Simulation summary

Crystal & Symmetry & Functional & Remark & E$_{form}$ [eV/atom] \\
\hline
W$_{2}$As$_{2}$IBr & Pm & PET-OMAD-S (machine-learned potential) & doubtful: it includes the strain energy of another functional's geometry & 0.1 \\